First-principles data

chromium orthovanadate-III, ε_[001] = -0.5%, uniaxial
functional: SCAN
effective mass of electrons: 1.11 m₀

Ag3Cu3SnSb (space group Pmm2)
functional: PBEsol
lattice constant a: 4.460 Å
b lattice parameter: 5.796 Å
lattice constant c: 5.074 Å
theoretical density: 9.556 g/cm³
average distance from each atom to its closest neighbor: 2.759 Å
distance from silver to the closest atom in its first coordination shell: 2.745 Å

MoNi2Si6 (space group P-3m1), at 5 GPa
functional: PBE
volume per atom: 14 Å^3/atom

hexagonal InBN2 (space group P-6m2)
functional: SevenNet-l3i5 (machine-learned potential)
remark: doubtful: it includes the strain energy of another functional's geometry
ΔEf: 0.9 eV per atom

hexagonal Na4NCl (space group P-6m2)
functional: PBE
remark: doubtful
lattice constant c: 8.013 Å

CrO3 (space group Ama2), -2.4% biaxial strain in the (001) plane
functional: PBE+D3(BJ)
E(ε) − E(0): 3.864 meV per atom
⟨σ∥⟩ (tension positive): -1.574 GPa

SnBiSbTe4, nanosheet
functional: PBEsol
E_vac − E_CBM: 4.4 eV

orthorhombic SiGe (space group Pmma), under an applied pressure of 1.5 GPa
functional: Tersoff (force field)
volume per atom: 21 Å^3/atom

2H-SiC (space group P63mc), +1.5% biaxial strain in the (0001) plane
functional: PET-OMat-S (machine-learned potential)
lowest zone-center optical phonon frequency (negative if imaginary): 258.0 cm⁻¹

hexagonal W3Ru3AlSi2 (space group P-62m), under an applied pressure of 4 GPa
functional: PBE
volume per atom: 14 Å^3/atom

NiAs2 (space group C2/c), +1% uniaxial strain along [001]
functional: PET-OMAD-S (machine-learned potential)
E(ε) − E(0): 1.199 meV per atom
axial stress under uniaxial loading (tensile positive): 2.302 GPa

CuPt-ordered In2PAs
functional: r2SCAN
lattice constant a: 4.246 Å
lattice constant c: 20.82 Å
theoretical density: 5.143 g/cm³
average distance from each atom to its closest neighbor: 2.580 Å

orthorhombic potassium metaarsenite (space group Pbcm), +2% (100) biaxial strain, out-of-plane dimension fixed
functional: MACE-MPA-0 (machine-learned potential)
E(ε) − E(0): 4.018 meV per atom
⟨σ∥⟩ (tension positive): 1.571 GPa

hexagonal silver(I) chloride (space group P6_3mc)
functional: GFN1-xTB (tight binding)
lowest zone-center optical phonon frequency (negative if imaginary): 30.24 cm⁻¹

niobium disulphide, nanosheet
functional: GFN1-xTB (tight binding)
DOS within ~0.2 eV of EF: 1.168 states/eV per atom

NiAs-type MnSb (space group P63/mmc), spins alternating (10-10) planes
functional: PBE
theoretical density: 7.513 g/cm³
average distance from each atom to its closest neighbor: 2.705 Å
expt.: MnSb (hexagonal, P63/mmc): density = 6.9 g/cm³ (298 K)